With r2SCAN on r2SCAN+rVV10 geometries, we obtain for a surface Ir atom (bonded to 9 Ir, and to Cl and Mo of the adsorbate; 0.1 Å above the adsorbate-free surface's top heavy atom) beside the adsorbed product of the step MoCl4* → MoCl3* + Cl* (earlier: MoCl5 dissociates at its bond to Cl) on bare Ir(111) (coverage 0.98 per nm²) (remark: the product may have lower forms) a Bader effective charge of iridium in the ground state of 0.06 e and a q$_{Bader}$(Ir) with the core hole (hole charge included) of -0.10 e.
With DFT (r2SCAN), we obtain for interstitial Ir in Ta2C [P-3m1] an Ir Bader charge of -2.03 e, an Ir magnetic moment of 0 μB, a V$_{rel}$ of 20.9 Å³ and a shortest Ir-Ta interatomic distance of 2.32 Å.